DFT results

La9Cr2Ti4N18 (C2/m, No. 12); r2SCAN meta-GGA (remark: the magnetic order is undecided); magnetic moment per atom 0.0 Bohr magnetons per atom